Computed values

Formula  Space group  Theory  Remark  Largest atomic magnetic moment [μ_B]  Magnetization [T]  Spin polarization ratio at the Fermi energy (absolute value) [%]  Magnetic energy difference ΔE = E_other − E_FM (lowest-energy other order) [meV per magnetic atom]
CsSc3Ir2Sn  I4/mmm  r²SCAN  the magnetic order is undecided  0.17  0.01  2  0.0